DFT results

Compound	Space group	Case	Functional	Remark	Result
free-standing (100) film of 6 cation layers cut from body-centred tetragonal (P42/mnm) GaN	-	indexed on a 5.5 × 5.5 × 3.2 Å cell, 2×1 cell, with 2 HF taken up on each face per 35 Å² cell	r2SCAN+rVV10	not checked against measurements; sensitive to the arrangement of H	magnitude of the vacuum-level offset between the two faces 0.00 eV; change in ionization potential relative to the bare film (from the bulk VBM, averaged over both surfaces) 2.15 eV
m-zirconium oxide	-	As<sub>O</sub>, charge -1, on the O site with 3 Zr at 2.05 to 2.16 Å, atom: As with 5 Zr at 2.46 to 3.08 Å and 8 O at 2.75 to 3.11 Å, part of the defect	DFT (r2SCAN)	-	net Bader charge on As in the ground state -1.19 e
Ge(100)-(2×1):H with one H per dimer atom	-	etch step (*Ge)2(*GeH)GeH + HF(g) + HF(g) → (*Ge)2(*GeH)GeF + HF(g) + H2(g) (HF replacing H, with a second HF as the proton's relay), 1.28 nm² cell	transition-state theory on r2SCAN+rVV10	this method missed its lab check on barriers	log10 of the forward rate constant (s⁻¹) at 25 °C, starting from the adsorbed reactant -4.6; log10 of the forward rate constant (s⁻¹) at 250 °C, starting from the adsorbed reactant 2.7; log10 of the forward rate constant (s⁻¹) at 600 °C, starting from the adsorbed reactant 6.6
the reaction MoOCl4* → MoOCl3* + Cl* on Si-terminated hexagonal MoSi2(10-11)	-	-	r2SCAN+rVV10//rev-vdW-DF2	the same calculation in rev-vdW-DF2 missed its lab check; it probably has a faster way to split	reaction barrier measured from the adsorbed reactant 0.17 eV; saddle-point energy with respect to the gaseous reactant -3.66 eV
OH-terminated amorphous Al<sub>2</sub>O<sub>3</sub> (7.2 OH nm⁻²)	-	reaction O-H* + GaMe3 → O-GaMe2* + CH4 (GaMe3 = trimethylgallium) at a full inhibitor layer of aniline (bound by aniline + OH* → C6H6N* + H2O; 4.5 per nm²), less one molecule per cell,, 1.11 nm² cell	HSE06-D3(BJ)//r2SCAN+rVV10	not checked against measurements; one patch of a glass that a learned potential made; the slab has a lower form	E(adsorbed products) − E(separated reactants) -1.12 eV; energy of the separated products relative to the separated reactants -0.92 eV
InGaZnO4 (R3m) with Ta on 11.1% of the In sites (1.4×10²¹ cm⁻³)	-	crystal with Ga and Zn in separate layers, periodic array of neutral dopants, at the undoped r2SCAN lattice, no spin-orbit coupling	HSE06 on r2SCAN geometries	not checked against measurements; one dopant per cell can't show mixed charge states	free electrons per dopant 2
Y<sub>2</sub>O<sub>3</sub>(111) (bixbyite, fluorinated, F coverage 9.3 nm⁻²)	-	-	r2SCAN ΔSCF on r2SCAN+rVV10 geometries	its lab check passed, but had no case like this; one of several forms of this termination	vacuum-referenced O 1s XPS binding energy of the interior component at a depth of roughly 4 Å (calibrated to a single measured peak) 533.85 eV
a-Si<sub>3</sub>N<sub>4</sub> surface bearing 4.3 NH<sub>2</sub> groups and 4.3 NH groups per nm²	-	reaction Hacac → acac* + H* (by O-H scission, opening one of the surface's Si-N bonds; Hacac = acetylacetone (enol)), 1.16 nm² cell	r2SCAN+rVV10	this method missed its lab check on barriers; its edge-sharing tetrahedra may be unusually reactive; one patch of a glass that a learned potential made; the slab has a lower form	activation energy from the adsorbed state 0.30 eV; transition-state energy relative to the separated reactants -0.42 eV
OH-terminated amorphous HfO<sub>2</sub> (6.7 OH nm⁻²)	-	reaction [C4H9S]* + Hf(MeCp)2Me(OMe) → Me* + [C4H9S]Hf(MeCp)2(OMe) (Hf(MeCp)2Me(OMe) = methoxo(methyl)bis(methylcyclopentadienyl)hafnium) at a full inhibitor layer of butanethiol (bound by BuSH + OH* → C4H9S* + H2O; 3.3 per nm²), less one molecule per cell,, 1.19 nm² cell, gas at 10 Pa	transition-state theory on HSE06-D3(BJ)//r2SCAN+rVV10	not checked against measurements; one patch of a glass that a learned potential made; with estimated vibrations	log10 of the rate constant from the adsorbed state in s⁻¹ at 250 °C -3.3
amorphous Ga-Zn mixed oxide with a molar Ga-to-Zn ratio of 2:1	-	Ga atom (neighbours O at 1.81, 1.83 and 1.90 Å; nearest metal Ga at 3.06 Å; 2.05 Å from the defect) with the most spin in its sphere at an O vacancy holding one H (charge 0; as H on metal; the missing O was bonded to 3 Ga; nearest metals Ga at 1.6 Å, Ga at 2.1 Å, Ga at 2.1 Å, Zn at 3.4 Å and Ga at 3.5 Å)	LAK on r2SCAN geometries	a learned potential made the glass; this form is never the stable one in HSE06	s-orbital spin population in the atom's PAW sphere 0.056 electrons; p-orbital spin population in the atom's PAW sphere 0.074 electrons; d-projected spin population within the atomic PAW sphere 0.011 electrons
clean Mo(110) surface	-	surface Mo atom (bonded to H and 10 Mo, and to Si of the adsorbate; 0.1 Å above the adsorbate-free surface's top heavy atom; one of 2 alike) beside reacted SiH2I2 (split into Si (on Mo), 2 × H (on Mo) and 2 × I (on Mo)), coverage 0.89 per nm²	r2SCAN ΔSCF on r2SCAN+rVV10 geometries	its lab check passed, but had no case like this; other products may be lower	binding energy E<sub>b</sub> of the molybdenum 3d5/2 level with respect to the Fermi energy after calibration to one experimental line 227.78 eV; Mo 3d5/2 chemical shift referenced to the substrate's own Mo 3d5/2 line -0.12 eV; Mo 3d5/2 CLS in the initial-state approximation, relative to the substrate peak -0.09 eV; Mo 3d5/2 core-level shift from the substrate line (final-state part only) -0.03 eV
Ca-substituted polar orthorhombic ZrO<sub>2</sub> with Ca on 3.12% of cation sites and 1.56% of the O sites vacant to compensate it	-	(001) film at +3% biaxial strain, one quasi-random Zr31CaO63 cell, lowest unconstrained path found for polarization reversal in 32 formula units	r2SCAN+rVV10	not checked against measurements; the path passes a structure below both polar states; its saddle is one of uniform reversal	switching barrier E<sub>b</sub> 7.6 meV per formula unit
amorphous InGaZnO<sub>4</sub>	-	O atom (bonded to 2 In, 1 Ga and 1 Zn; 2.77 Å from the defect) at an O vacancy holding one H (charge +1; as H on metal; the missing O was bonded to 3 In; nearest metals In at 2.0 Å, In at 2.1 Å, In at 2.3 Å, Zn at 3.1 Å and In at 3.1 Å)	DFT (r2SCAN)	such values missed their lab check; a learned potential made the glass	electric quadrupole coupling constant C_Q of the O-17 nucleus -2.11 MHz; EFG asymmetry parameter η 0.47
free-standing rutile (P42/mnm) SnO<sub>2</sub>(101) slab with 6 cation layers	-	at +2% biaxial strain, bare	PBEsol on r2SCAN+rVV10 geometries	not checked against measurements	specific surface energy (mean of both faces, relative to the equally strained crystal) 1.60 J/m²; energy relative to the bulk rutile (P42/mnm) phase without strain 485.5 meV per cation; energy of the equally strained crystal that it was cut from relative to the bulk rutile (P42/mnm) phase without strain 14.4 meV per cation; magnitude of the vacuum-level offset between the two faces 0.00 eV
bare RuAl(110)	-	surface Ru atom (bonded to 6 Al and 4 Ru, and to 3 C and Ru of the adsorbate; 0.4 Å above the adsorbate-free surface's top heavy atom) beside intact adsorbed Ru(EtCp)2, coverage 1.00 per nm²	r2SCAN on r2SCAN+rVV10 geometries	partly dissociated, with a bond stretched by over 18%; at best metastable, as a reacted form is lower	net Bader charge of the ruthenium atom in the ground state -1.00 e; Ru Bader charge (core-hole state, incl. hole charge) -0.99 e
AlAs/GaAs(001) with the AlAs coherently strained to the substrate	-	model's 16 As atoms bonded to two Al and two Ga in the GaAs in a stack	PBEsol on HSE06 geometries	atoms' shifts narrowly missed their lab check; one small model of the interface	mean initial-state ΔBE(As 3d) relative to the GaAs interior average -0.18 eV; lowest initial-state shift ΔE<sub>B</sub> of the As 3d level relative to its mean in the interior of the GaAs -0.20 eV; top of the range of initial-state As 3d core-level shifts referenced to the average line inside the GaAs -0.16 eV
aqueous H<sub>2</sub>O<sub>2</sub>/H<sub>3</sub>O⁺ oxidation of the Ge-Si bond in the SiGe model cluster GeH<sub>2</sub>(SiH<sub>3</sub>)-SiH<sub>3</sub>	-	3 further explicit waters, etchant at 1 mol/L, its parts already together, one-step oxidation	ωB97M-V/SMD//B3LYP-D4	this method missed its lab check; probably too high, as this functional overestimates saddles with a long O-O bond	Gibbs energy of the transition state relative to the separated reactants (Ge-O forms, Si-O forms, Ge-Si breaks, O-O breaks and 2 H transfers, 25 °C) 143.8 kJ/mol
Ga dissolved interstitially in a-SiCN:H with 39% H	-	charge +3, Fermi level at mid-gap, mean over cells' lowest sites	PBEsol on r2SCAN geometries	not checked against measurements; the glass is a bond-switching model; the glass settled further in some cells	incorporation energy with respect to bulk Ga 5.85 eV; insertion energy relative to an isolated Ga atom 2.79 eV
gaseous TaO(NH2)2	-	name: diamidooxotantalum	ωB97M-V without VV10//ωB97X-D3(BJ)	not checked against measurements	isotropic static electronic polarizability 9.83 Å³
gaseous Ru(dmae)	-	name: (2-dimethylaminoethoxo)ruthenium	r2SCAN-D4//ωB97X-D3(BJ)	not checked against measurements; not a one-electron transition, so may not be a spectrum's first strong band	negative-ion vertical detachment energy 0.78 eV
polar orthorhombic (Pca21) ZrO2 with Lu on 6.25% of the cation sites and Ta on 6.25% of the cation sites	-	stress-free, one quasi-random Zr28Lu2Ta2O64 cell	r2SCAN+rVV10	-	cell volume normalized per cation site 33.87 Å³; mean anion polar displacement (fluorite reference) 0.287 Å
reaction Ru(tmm)(CO)3* → Ru(CH2C(CH)CH2)(CO)3* + H* on Ru(0001) precovered with 10.1 O per nm²	-	1.59 nm² cell, tmm: trimethylenemethane	harmonic transition-state theory on optB88-vdW//rev-vdW-DF2	the same calculation in rev-vdW-DF2 missed its lab check on clean surfaces' barriers; may be too fast, as any rise to the separated fragments isn't counted	log₁₀ of the forward rate constant k<sub>f</sub> (s⁻¹) at 200 °C 2.7; log₁₀ of the forward rate constant k<sub>f</sub> (s⁻¹) at 300 °C 4.5; log₁₀ of the forward rate constant k<sub>f</sub> (s⁻¹) at 400 °C 5.7; log10 of the reactive sticking coefficient at 300 °C, neglecting site blocking by the layer -2.4
gaseous GaH3(py)	-	name: trihydrido(pyridine)gallium	binary-encounter-Bethe (BEB) theory on Hartree-Fock orbitals with an ωB97M-V threshold	not checked against measurements	total electron-impact ionization cross section Q<sub>ion</sub>(70 eV) 15.5 Å²; total electron-impact ionization cross section Q<sub>ion</sub>(100 eV) 15.2 Å²; total electron-impact ionization cross section Q<sub>ion</sub>(200 eV) 12.2 Å²; total electron-impact ionization cross section Q<sub>ion</sub>(500 eV) 7.40 Å²; total electron-impact ionization cross section Q<sub>ion</sub>(1000 eV) 4.59 Å²
gaseous HfF3(OH)	-	name: trifluoro(hydroxo)hafnium	ωB97M-V//ωB97X-D3(BJ)	-	Hf-centred 5d character of the orbital holding the additional electron in the structurally relaxed anion 42 %; Hf-centred 6s character of the orbital holding the additional electron in the structurally relaxed anion 42 %; added-electron orbital character not attributable to occupied free-atom shells (geometry-optimized anion) 11 %; root-mean-square (RMS) radius of the orbital occupied by the extra electron in the geometry-optimized anion 1.9 Å
5-layer stack of WS2 in AbA BcB AbA BcB CbC stacking	-	sites lettered from the bottom, anions in capitals	r2SCAN+rVV10	not checked against measurements	site-averaged electrostatic potential difference φ_2 − φ_1 (layers indexed bottom to top) -46.1 mV; charge transfer (CT) in electrons from lower layer 1 to upper layer 2 1.66 ×10¹² cm⁻²; site-averaged electrostatic potential difference φ_3 − φ_2 (layers indexed bottom to top) 54.7 mV; charge transfer (CT) in electrons from lower layer 2 to upper layer 3 -1.73 ×10¹² cm⁻²; site-averaged electrostatic potential difference φ_4 − φ_3 (layers indexed bottom to top) -55.4 mV; charge transfer (CT) in electrons from lower layer 3 to upper layer 4 1.72 ×10¹² cm⁻²
amorphous SiO<sub>2</sub> with a surface OH density of 4.1 nm⁻²	-	C atom (bonded to H, 2 C and Mg; one of 6 alike) of intact adsorbed MgCp2, coverage 0.69 per nm²	r2SCAN ΔSCF on r2SCAN+rVV10 geometries	its lab check passed, but had no case like this; one small patch, and a learned potential made the glass; the surface is metastable, as it has a lower form; partly dissociated, with a bond stretched by over 18%	C 1s core-level binding energy (CLBE, from the surface's pre-adsorption vacuum level, aligned to one measured peak) 288.81 eV
isolated Rh adatom on F-passivated Si(111) with one F per top-layer Si atom	-	-	transition-state theory on HSE06//r2SCAN+rVV10 with r2SCAN+rVV10's prefactor	the same calculation in r2SCAN+rVV10 missed its lab check on barriers; it lies within the top layers, so is no ordinary adatom; may depend on the cell and k-mesh; an idealized termination	hop frequency per pathway in the easiest direction at 25 °C 1.2e-16 s⁻¹; hop frequency per pathway in the easiest direction at 100 °C 4.7e-11 s⁻¹; hop frequency per pathway in the easiest direction at 250 °C 0.00011 s⁻¹; hop frequency per pathway in the easiest direction at 400 °C 0.39 s⁻¹
metallic rhodium	Fm-3m	under a constant hydrostatic pressure of 8 GPa, in shear on (111) along [11-2], other stresses relaxed, stress and strain counted from the hydrostatic state	DFT (r2SCAN)	not checked against measurements	ideal shear strength τ<sub>max</sub> (first peak of true stress vs. strain) 13.6 GPa; critical engineering shear strain at the stress peak 14 %
the gas-phase reaction Si(NH2)3(NMe2) → Si(NH2)2(NMe2) + NH2	-	-	a collision-limit estimate on ωB97M(2)//PBE0-D3(BJ)	not checked against measurements	log10 of an upper bound on the high-pressure rate constant in s⁻¹ at 200 °C -32.9; log10 of an upper bound on the high-pressure rate constant in s⁻¹ at 300 °C -23.8; log10 of an upper bound on the high-pressure rate constant in s⁻¹ at 400 °C -17.4
amorphous Al2O3 on amorphous InGa3Zn2O8	-	O atom (bonded to 2 Ga at 1.84 to 1.88 Å and 1 Zn at 1.98 Å; 3.9 Å into the amorphous InGa3Zn2O8 from the interface) in a stack	r2SCAN ΔSCF on HSE06 geometries	atoms' shifts narrowly missed their lab check; one small model of the interface	E<sub>B</sub> − ⟨E<sub>B</sub>⟩ for O 1s (average taken inside the amorphous InGa<sub>3</sub>Zn<sub>2</sub>O<sub>8</sub>) 0.06 eV
amorphous In-Ga mixed oxide with a molar In-to-Ga ratio of 1:1	-	metal with a share of the trapped electrons at an O vacancy (charge 0)	HSE06 on r2SCAN geometries	such values missed their lab check; a learned potential made the glass; some sites may ionize in a larger cell; some sites aren't minima in HSE06; some sites include a lasting rearrangement of the glass	mean abs(C_Q) of ⁷¹Ga for 14 sites with Ga as that atom 21.0 MHz; magnitude of the weakest ⁷¹Ga NMR quadrupolar coupling C_Q among 14 such Ga sites 13.0 MHz; greatest absolute value of e²qQ/h (C_Q) for ⁷¹Ga among 14 such sites occupied by gallium 40.2 MHz; 1σ scatter in the magnitude of C_Q(⁷¹Ga) over 14 sites occupied by Ga 6.7 MHz; size of the quadrupole coupling C_Q of ⁷¹Ga (mean over the 11 sites where it's bonded to 3 O) 22.1 MHz; size of the quadrupole coupling C_Q of ⁷¹Ga (mean over the 3 sites where it's bonded to 4 O) 16.9 MHz
H-doped InGaZnO<sub>4</sub> (R3m, 2.78% of O sites substituted, 1.4×10²¹ cm⁻³)	-	crystal with Ga and Zn in separate layers, periodic array of neutral dopants, site beside 1 Ga and 3 Zn, at the undoped r2SCAN lattice, site symmetry m, no spin-orbit coupling	DFT (r2SCAN)	the same calculation in HSE06 missed its lab check	rigid-band blue shift of the absorption edge of the undoped host at the same electron density 1.350 eV; m*<sub>opt</sub> (undoped host, rigid bands, same electron concentration) 0.467 m_0; unscreened plasmon energy of the undoped host at matched electron density in the rigid-band approximation (RBA) 2.01 eV